DFT results

Ti<sub>2</sub>SiAsTe<sub>2</sub> [P-4m2] | r2SCAN+D3(BJ) | formation enthalpy: -0.73 eV atom⁻¹
NbZrAs<sub>2</sub> [P-6m2] | r2SCAN | formation enthalpy: -0.94 eV atom⁻¹
PbZrCaO<sub>5</sub> [P-1] | BLYP (remark: doubtful: it includes the strain energy of another functional's geometry) | formation enthalpy: -2.46 eV atom⁻¹
Ag2HgSiSe3Te [Cm] | PET-OMat-S (machine-learned potential) | formation enthalpy: -0.22 eV atom⁻¹
PtRhTi [P6<sub>3</sub>/mmc] | PBEsol | formation enthalpy: -0.81 eV atom⁻¹
PbB<sub>2</sub>ZrS<sub>6</sub> [R-3] | AM05 (remark: doubtful: it includes the strain energy of another functional's geometry) | formation enthalpy: -0.62 eV atom⁻¹
Ni<sub>2</sub>CoMgC [P4/mmm] | PBEsol | formation enthalpy: -0.16 eV atom⁻¹
CaSrBa<sub>2</sub>Sb<sub>2</sub> [P-4m2] | HSE06 | formation enthalpy: -0.90 eV atom⁻¹
RbO<sub>2</sub>F<sub>2</sub> [C2/m] | PBEsol+D3(BJ) (remark: doubtful: it includes the strain energy of another functional's geometry) | formation enthalpy: -1.12 eV atom⁻¹
CsRbMg2Cl6 [Fm-3m] | PET-OMAD-S (machine-learned potential) | formation enthalpy: -1.99 eV atom⁻¹
WHf2S5Te [P3m1] | vdW-DF3-opt2 | formation enthalpy: -1.12 eV atom⁻¹
AlCdAgSe<sub>3</sub> [Cm] | PET-OMat-S (machine-learned potential) | formation enthalpy: -0.60 eV atom⁻¹
Ga<sub>2</sub>SrSi<sub>2</sub> [P-3m1] | AM05 | formation enthalpy: -0.24 eV atom⁻¹
Bi<sub>2</sub>O<sub>2</sub>ClI [P4mm] | r2SCAN | formation enthalpy: -1.27 eV atom⁻¹
Tl<sub>3</sub>TeI [C2/m] | LDA (remark: doubtful: it includes the strain energy of another functional's geometry) | formation enthalpy: -0.39 eV atom⁻¹
Sr<sub>2</sub>SH<sub>2</sub> [P-3m1] | RPA@r2SCAN | formation enthalpy: -1.39 eV atom⁻¹
RuCuAl [I4mm] | PBEsol | formation enthalpy: -0.16 eV atom⁻¹
OsTi<sub>2</sub> [P-3m1] | HSE06 | formation enthalpy: -0.64 eV atom⁻¹
GaPdRuZr [I-4m2] | LDA | formation enthalpy: -0.66 eV atom⁻¹
GaAuTi<sub>4</sub>C<sub>2</sub> [P-6m2] | PBEsol | formation enthalpy: -0.77 eV atom⁻¹
Ag<sub>5</sub>Nb [P4/mmm] | HSE06 | formation enthalpy: 0.13 eV atom⁻¹
PdRuAs [P4/nmm] | SOGGA11 | formation enthalpy: -0.28 eV atom⁻¹
fluorite-type Al<sub>2</sub>Au | r2SCAN | formation enthalpy: -0.49 eV atom⁻¹ [observed: formation enthalpy = -30.2 kcal/mol (298 K)]
InAg<sub>5</sub> [P-6m2] | PET-MAD-S 1.6 (machine-learned potential) | formation enthalpy: 0.03 eV atom⁻¹
CaLaAuIn [F-43m] | vdW-DF-cx | formation enthalpy: -0.64 eV atom⁻¹
GaTiN<sub>2</sub> [R3m] | PBEsol | formation enthalpy: -0.98 eV atom⁻¹
Zn<sub>2</sub>Au<sub>5</sub>Ag [I4/mmm] | PBEsol | formation enthalpy: -0.13 eV atom⁻¹
Y3InO [Pm-3m] | PBEsol | formation enthalpy: -1.54 eV atom⁻¹
Pt<sub>2</sub>HfS<sub>3</sub>Se<sub>3</sub> [Cm] | vdW-DF3-opt2 (remark: doubtful: it includes the strain energy of another functional's geometry) | formation enthalpy: -0.74 eV atom⁻¹
YAg<sub>2</sub>RbCl<sub>6</sub> [R-3] | PBEsol | formation enthalpy: -1.54 eV atom⁻¹
In<sub>2</sub>Cd<sub>3</sub>Zn<sub>2</sub>S<sub>8</sub> [F222] | r2SCAN | formation enthalpy: -0.83 eV atom⁻¹
PtSnGe [F-43m] | r2SCAN | formation enthalpy: -0.32 eV atom⁻¹